DFT results

When Hf at the Zr position (Hf_Zr) in ZrNbV4 in F-43m (1 of 4 replaced) is calculated with PET-MAD-S 1.6 (machine-learned potential), the substitutional energy is -0.03 eV.

When ordered Ga0.5Al0.5Bi in R3m is calculated with DFT (PBEsol), the mean density of states in a window of roughly ±0.2 eV centred on E_F is 0.056 states/eV per atom.

When the (101) surface plane of Nb4VMn5 in P4/mmm (film thickness 8.8 Å) is calculated with r2SCAN meta-GGA, the mean density of states in a window of roughly ±0.2 eV centred on E_F is 0.700 states/eV per atom.

When the (100) surface plane of ordered CuIn0.5Ga0.5SeTe in C2 (film thickness 14.7 Å) is calculated with DFT (PBEsol), the surface energy is 0.58 J/m².

We ran HSE06 hybrid DFT on BaRhPt2Ga4 in R-3m and found that its calculated electronic band gap is 0.00 eV.

When the (110) surface of Ni2CuSb in Fm-3m (6.3 Å film) is calculated with HSE12s+SOC, the work function Φ is 4.62 eV.

We ran r²SCAN+SOC on AgCu3Al6 in P3m1 and found that its mean density of states in a window of roughly ±0.4 eV centred on E_F is 0.240 states/eV per atom.

When ordered Cd0.2Hg0.6Zn0.2Se in Imm2 is calculated with M05-2X, the calculated largest gap near E_F is 2.665 eV and the calculated energy gap between occupied and unoccupied states is 2.665 eV.

When the (001) surface plane of Zr2Sn in I4/mmm (film thickness 14.3 Å) is calculated with r2SCAN meta-GGA, the surface energy is 2.42 J/m².

When the (001) surface plane of CaNiGa4 in Pmma (film thickness 6.8 Å) is calculated with HSE06 hybrid DFT (remark: doubtful), the mean density of states in a window of roughly ±0.2 eV centred on E_F is 0.436 states/eV per atom.

When ordered MoS0.5Te0.75Se0.75 in Pm is calculated with DD-r²SCANH, the calculated electronic band gap is 0.99 eV.

We ran SevenNet-l3i5 (machine-learned potential) on the (110) surface plane of Ga2AsBi in I-42d (film thickness 6.4 Å) and found that its surface energy is 0.38 J/m².

We ran DFT (PBEsol) on Br at the W position in WAlO4 in Cmmm (1 in 4) (remark: doubtful: the average over energy may be far from the value at the Fermi level itself, and can even change the other way) and found that its mean density of states in a window of roughly ±0.4 eV centred on E_F is 0.223 states/eV per atom.

We ran r2SCAN meta-GGA on a neutral vacancy on the vanadium sublattice (v_V) (site 1 of 4) in TiTa3V8 in P3m1 (36-atom host supercell, chemical potentials taken from the elemental phases) and found that its E_f is 2.60 eV.

We ran DFT (PBEsol) on the (100) surface plane of RbCl3 in P-1 (film thickness 5.5 Å) and found that its E_vac − E_CBM is 4.35 eV.

We ran DFT (PBEsol) on the (100) surface plane of TmFe4Si2 in P42/mnm (film thickness 6.9 Å) and found that its surface energy is 2.45 J/m².